First-principles data

At the hybrid DFT (HSE06) level, Zn4As2IBr [I-4] (remark: doubtful: it includes the strain energy of another functional's geometry) shows an excess enthalpy over a mechanical mixture of I4̄2d Zn₂AsBr and I4̄2d Zn₂AsI of 4.674 meV/atom.